Calculated properties

the gas-phase dissociative ionization e⁻ + MoOBr → MoBr⁺ + O + 2 e⁻
functional: ωB97M-V//ωB97X-D3(BJ)
remark: not checked against measurements; unsure, as CCSD(T) disagrees
thermodynamic threshold energy at 0 K: 13.95 eV

gas-phase DI process e⁻ + GaH(OH₂) → 2e⁻ + GaH⁺ + H₂O
functional: B2GP-PLYP-D3(BJ)//ωB97X-D3(BJ)
remark: not checked against measurements
thermodynamic threshold energy at 0 K: 8.61 eV